First-principles data

Be3ZnSSe3 [R3m] was studied in HSE03, where its theoretical energy gap equals 3.31 eV.
Within r2SCAN, the (010) surface of PtSeTe [Cm] (3.9 Å film) is found to have a theoretical energy gap of 0.00 eV.
the PbS(10-10) surface [#186] (slab thickness = 7.1 Å) was studied in HSE06, where its theoretical energy gap equals 1.49 eV. In experiments on bulk PbS (Fm-3m), the band gap is 0.4 eV (bulk).
the hexagonal-diamond Ge(11-20) surface [#194] (H-terminated 6.0 Å slab) was studied in HSE06, where its theoretical energy gap equals 2.67 eV.